Computed values

Within RPBE//rev-vdW-DF2, the decomposition of chemisorbed or physisorbed Ti(NH2)F to surface-bound Ti(NH2) and F on N/Ti-terminated TiN(100) (remark: this method puts whole depositions too far uphill) is found to have a reaction energy (each species adsorbed separately) of 1.47 eV.
Within LAK on r2SCAN geometries, an In atom (bonded to 5 O; 3.89 Å from the defect) at an O vacancy holding one H (charge +1; as H on metal; the missing O was bonded to 3 In and 1 Zn; nearest metals Zn at 1.8 Å, In at 2.1 Å, In at 2.3 Å, In at 2.6 Å and In at 3.4 Å) in amorphous In-Zn-O with In:Zn = 2:1 (remark: such values missed their lab check, which had only other elements; a learned potential made the glass) is found to have a quadrupole coupling C_Q of ¹¹⁵In of -180 MHz.
Within PBEsol ΔSCF on r2SCAN+rVV10 geometries, a surface Ru atom (bonded to 2 H and 9 Ru, and to N of the adsorbate; 0.1 Å above the adsorbate-free surface's top heavy atom) beside reacted NH2 (turned into NH3 (with H from the slab, on Ru)) on Ru(0001), with a full layer of H in fcc hollows (coverage 0.99 per nm²) (remark: other products may be lower) is found to have a core-level Ru 3d5/2 binding energy (from the Fermi level, calibrated to one measured line) of 279.97 eV and a core-level Ru 3d5/2 binding-energy shift (relative to the substrate's own line) of -0.02 eV.
The reaction In(CH3)3(g) + H* → In(CH3)2* + CH4(g) (exchange with a surface group; the molecule's C atom bonds to the surface group's H atom, and the rest of the molecule stays on the surface) at a surface N adatom on H-terminated AlN(0001)-(2×2) with N adatoms (1.00 nm² simulation cell) was studied in RPBE//r2SCAN+rVV10 (remark: not checked against measurements), where its adsorption energy before reaction (negative if bound) equals -0.06 eV, its reaction energy (from the separated reactants to the separated products) equals -0.35 eV, its reaction energy (from the separated reactants to the adsorbed products, before desorption) equals -0.30 eV and its desorption energy of the gaseous product equals -0.05 eV.